Simulation summary

crystal; case; method; ⁶⁹Ga quadrupole coupling constant [MHz]; net unpaired spin inside the atomic Voronoi polyhedron [electrons]
GaN (gallium mononitride); Mg–Mn complex (Mg_Ga–Mn_Ga), charge 0, spin 3/2, about Cs symmetry, nucleus: Ga with 4 N at 1.94 to 1.98 Å, 3.17 Å from the atom with the most spin, mean of 2 alike; r2SCAN on HSE06 geometries; 8.90; 0.006